First-principles data

DFT-LDA gives SnPbSb2O4Cl2 (space group Amm2) a theoretical band gap of 1.6 eV.

r2SCAN meta-GGA predicts that YAu (space group P21/m) has a density of states within about 0.4 eV of the Fermi level of 0.683 states/eV per atom.

HSE06 hybrid DFT gives Re at the Pb position (Re_Pb) in rock salt PbTe (space group Fm-3m) (doped with 6.25% rhenium) (remark: doubtful) a theoretical widest gap near the Fermi level of 0.469 eV and a theoretical gap between filled and empty levels of 0.469 eV. Experiment gives undoped PbTe (rock salt, Fm-3m) a band gap of 0.32 eV (300 K).

r2SCAN meta-GGA predicts that the (101) surface of Lu2BiO2 (space group I4/mmm) (3.6 Å film) has a work function of 3.7 eV.

r2SCAN meta-GGA gives the (110) surface of Sc5ZrIn4 (space group P4/mmm) (7.0 Å film) a density of states within about 0.2 eV of the Fermi level of 0.976 states/eV per atom.

rVV10 gives Si at the As position (Si_As) in AsP (space group P21/m) (1/16 substitution) a lattice constant a of 4.389 Å, a lattice constant b of 3.494 Å, a lattice constant c of 6.086 Å, a mean distance from the doped site to its 3 nearest neighbours of 2.422 Å and a change in volume per atom of -1.242 %.

SevenNet-0 (machine-learned potential) gives Sr6Rh2Ag (space group P-31m) a bulk modulus of 21 GPa.

HSE06+D3(BJ) predicts that Nb2WS6 (space group C2/m) (remark: doubtful) has a density of states within about 0.2 eV of the Fermi level of 0.200 states/eV per atom.

DD-RSH-CAM gives P at the S position (P_S) in KScS2 (space group R-3m) (1/14 substitution) a theoretical gap between filled and empty levels of 1.452 eV, a net spin moment of the cell of 1 μB and a largest spin moment on one atom of 0.513 μB.

r2SCAN meta-GGA predicts that S at the N position (S_N) (next to 1 Hf, 3 Nb and 2 Zr) in HfZrNb2N4 (space group P-1) (1/16 substitution) (remark: doubtful) has a substitution energy of 2.1 eV.

HSE06 hybrid DFT gives the (010) facet of SrSiO3 (space group Pna21) (slab thickness = 5.6 Å) a theoretical band gap of 5.0 eV.

GGA-PBEsol gives the (10-10) facet of Ti3Pd3Ge2Si (space group P-62m) (slab thickness = 22.6 Å) a work function of 3.8 eV.